First-principles data

Task: estimate the r2SCAN meta-GGA result for F6Li2Ti in P-31c, #163.
Answer: formation energy -3.42 eV per atom

Task: estimate the r2SCAN meta-GGA result for Fe6TaZr2 in P-3m1, #164.
Answer: formation energy -0.14 eV per atom

Q: What does r²SCAN+rVV10 give for As2GeSe5 in P21, #4?
A: The formation energy is -0.18 eV per atom.

Task: estimate the r²SCAN+rVV10 result for HfPZn in P21/m, #11.
Answer: formation energy -0.89 eV per atom

Task: estimate the r2SCAN meta-GGA result for AgF7Sr2 in P-1, #2.
Answer: formation energy -3.02 eV per atom

Task: estimate the r2SCAN meta-GGA result for ScGaN2 in Pna21 (no spin).
Answer: formation energy -1.23 eV per atom

Q: What does DFT (PBEsol) give for BaIn in Cmcm, #63?
A: The formation energy is -0.42 eV per atom.

Q: What does r²SCAN+rVV10 give for HfO6Sn2Zr in P21/c, #14?
A: The formation energy is -2.86 eV per atom.

Task: estimate the r²SCAN+U result for Sr2MnTc3O9 in Pnma.
Answer: formation energy -2.26 eV per atom

Task: estimate the r²SCAN+rVV10 result for Ge3O5 in P21/c, #14.
Answer: formation energy -1.75 eV per atom

Q: What does r2SCAN meta-GGA give for CuGaTi6 in P3m1, #156?
A: The formation energy is -0.14 eV per atom.

Q: What does r²SCAN+rVV10 give for Cu2AsF in P4122?
A: The formation energy is -0.32 eV per atom.

Q: What does r²SCAN+rVV10 give for FrHgNdPoTe2 in Cmcm, #63?
A: The formation energy is -1.12 eV per atom.

Q: What does r2SCAN meta-GGA give for FeNNi in P4/mmm, #123?
A: The formation energy is -0.03 eV per atom.

Q: What does r2SCAN meta-GGA give for Tl2Ca2O5 in Cmcm?
A: The formation energy is -1.87 eV per atom.

Task: estimate the r2SCAN meta-GGA result for BaMnN3Ta in Cc, #9.
Answer: formation energy -1.10 eV per atom

Q: What does r2SCAN meta-GGA give for Bi2CaO6Si in P212121, #19?
A: The formation energy is -2.29 eV per atom.

Q: What does r2SCAN meta-GGA give for CRuTi3 in P4/mmm, #123?
A: The formation energy is -0.74 eV per atom.

Task: estimate the r2SCAN meta-GGA result for BaNbSe5Zr in P-1, #2.
Answer: formation energy -1.48 eV per atom

Task: estimate the r²SCAN+rVV10 result for As4Fe3Zn3 in Cm, #8.
Answer: formation energy -0.03 eV per atom

Task: estimate the r²SCAN+rVV10 result for S5Y2Zr in Pmc21, #26 (ISPIN = 1).
Answer: formation energy -2.17 eV per atom

Q: What does r2SCAN meta-GGA give for GeHf2O2 in Cmcm, #63?
A: The formation energy is -2.48 eV per atom.

Task: estimate the r2SCAN meta-GGA result for Lu2MoN4 in Pnma, #62 (ISPIN = 1).
Answer: formation energy -1.43 eV per atom

Task: estimate the r2SCAN meta-GGA result for IrMnTi2 in Pm, #6.
Answer: formation energy -0.46 eV per atom

Q: What does r2SCAN meta-GGA give for In5Mg3Ru2 in R-3m, #166?
A: The formation energy is -0.16 eV per atom.

Task: estimate the r2SCAN meta-GGA result for CP2Sr2Y2 in R-3m, #166.
Answer: formation energy -0.85 eV per atom

Q: What does r²SCAN+rVV10 give for Bi2FeMoO7 in P41, #76?
A: The formation energy is -1.69 eV per atom.

Task: estimate the HSE06 hybrid DFT result for Ba3O15ReTa4 in P4/mbm, #127.
Answer: formation energy -2.88 eV per atom

Q: What does r²SCAN+rVV10 give for As2CaO6 in P-31m, #162?
A: The formation energy is -2.00 eV per atom.

Task: estimate the r2SCAN meta-GGA result for FeAgAl2 in Pmmn.
Answer: formation energy -0.10 eV per atom

Task: estimate the r²SCAN+rVV10 result for PtInS4 in P3.
Answer: formation energy -0.50 eV per atom

Task: estimate the r²SCAN+U result for FeVF4 in Cmmm.
Answer: formation energy -2.76 eV per atom